r²SCAN+U gives double perovskite Ca2MnReO6 a DOS at the Fermi level (SOC included) of 0.06 per eV per atom.

r²SCAN+U gives Ca1 Mo2 O8 Y1 (space group I-4) a vibrational Helmholtz energy A_vib at 50 K of 68 meV atom⁻¹, a vibrational Helmholtz energy A_vib at 100 K of 66 meV atom⁻¹, a vibrational Helmholtz energy A_vib at 200 K of 56 meV atom⁻¹, a vibrational Helmholtz energy A_vib at 298 K of 39 meV atom⁻¹, a vibrational Helmholtz energy A_vib at 600 K of -50 meV atom⁻¹ and a vibrational Helmholtz energy A_vib at 1000 K of -222 meV atom⁻¹.

r²SCAN gives Cd1 Mg2 S5 Zn2 (space group I-4m2) a Raman shift of the strongest line of 90 cm-1, an area fraction of the most intense Raman line in per cent of 59, an absolute Raman efficiency of the dominant peak of 87 ×10⁻⁹ per cm per sr, a Raman efficiency (total) of 150 ×10⁻⁹ per cm per sr and an isotropic average of the electronic dielectric tensor of 4.70.

r²SCAN gives ilmenite silver bismuthate a formation energy from the elements of -0.7 eV per atom.

r²SCAN predicts that Mg6Sn2Ge (space group Immm) (at 600 K) has a grain-interior phonon thermal conductivity parallel to a at 100 nm grain size of 2.2 W/mK, a phonon thermal conductivity in the b direction inside one 100 nm grain of 2.0 W/mK and a c-axis κ_ph within one 100 nm crystallite of 1.9 W/mK.

r²SCAN gives Li3AlN2 (lithium aluminum nitride) (space group Ia-3) a Li root mean square displacement (1D RMSD) at 0 K of 0.076 Å, an Al root mean square displacement (1D RMSD) at 0 K of 0.042 Å and a N root mean square displacement (1D RMSD) at 0 K of 0.052 Å.

r²SCAN predicts that Ca2CuO2Cl2 (calcium copper oxychloride) (space group I4/mmm) (at 300 K) has a phonon thermal conductivity (κ_ph) of 2.6 W/mK, a lattice thermal conductivity κ_pure of isotopically pure material of 2.7 W/mK, a lattice thermal conductivity at a grain size of 100 nm of 2.3 W/mK, a lattice thermal diffusivity of 1.2 mm²/s, a volumetric heat capacity at constant volume of 2.27 MJ/(m³ K) and a C_v-weighted anharmonic phonon linewidth as % of frequency of 6.5.

HSE06 with spin–orbit coupling gives valence-band holes in Ca2 Ge1 N4 Si1 (space group I-4) a Seebeck coefficient S at T = 900 K and doping concentration 1e+18 cm⁻³ of 841 μV/K, a Seebeck coefficient S at T = 900 K and doping concentration 1e+19 cm⁻³ of 643 μV/K, a Seebeck coefficient S at T = 900 K and doping concentration 1e+20 cm⁻³ of 445 μV/K and a Seebeck coefficient S at T = 900 K and doping concentration 1e+21 cm⁻³ of 250 μV/K.

r²SCAN gives Mg1 O9 Zr4 (space group C2/m) a mass-specific isochoric heat capacity at 298 K of 0.489 J g⁻¹ K⁻¹.

r²SCAN+rVV10 gives CaSO4·2H2O (space group C2/c) (remark: has imaginary modes; without LO-TO splitting) a highest optical phonon frequency at Γ of 3680 cm-1.

r²SCAN+U gives Ca3 Mn1 O6 Zn1 (space group R-3c) (at 600 K) a κ_L,a of 1.8 W/mK, a κ_lat (b axis) of 1.8 W/mK and a c-axis phonon thermal conductivity k_ph of 3.0 W/mK.

HSE06 with spin–orbit coupling predicts that conduction electrons in Be8 Na6 O11 (space group P-1) has a Seebeck coefficient S at T = 600 K and doping concentration 1e+18 cm⁻³ of -513 μV/K, a Seebeck coefficient S at T = 600 K and doping concentration 1e+19 cm⁻³ of -317 μV/K and a Seebeck coefficient S at T = 600 K and doping concentration 1e+20 cm⁻³ of -139 μV/K.

r²SCAN gives the XPS Ti 2p signal of Ge1 Si7 Ti4 (space group P-1) (reference: titanium, in space group 194) a binding energy with respect to E_F of 454.00 eV, a core-level shift of 0.20 eV, an initial-state contribution to the core-level shift of 0.07 eV and a final-state part of the XPS binding energy shift of 0.13 eV.

r²SCAN+rVV10 predicts that Cu1 Te2 Y1 (space group P3m1) (at 300 K) has a grain-interior phonon thermal conductivity parallel to a at 100 nm grain size of 2.9 W/mK, a phonon thermal conductivity in the b direction inside one 100 nm grain of 2.9 W/mK and a c-axis κ_ph within one 100 nm crystallite of 1.8 W/mK.

r²SCAN gives In1 O6 Te1 Y1 (space group P-31c) a 298 K rms displacement ⟨u_c²⟩^(1/2) of yttrium atoms of 0.063 Å, an Y RMS displacement ⊥ c at 298 K of 0.071 Å, a 298 K rms displacement ⟨u_c²⟩^(1/2) of indium atoms of 0.091 Å, an In RMS displacement ⊥ c at 298 K of 0.059 Å, a 298 K rms displacement ⟨u_c²⟩^(1/2) of tellurium atoms of 0.063 Å and a Te RMS displacement ⊥ c at 298 K of 0.053 Å.

r²SCAN with spin–orbit coupling predicts that electrons in RbGaCl4 (space group Pnma) has a maximum PF/τ at 300 K of 4.1 ×10¹⁰ W/(m K² s), a maximum PF/τ at 600 K of 12 ×10¹⁰ W/(m K² s) and a maximum PF/τ at 900 K of 20 ×10¹⁰ W/(m K² s).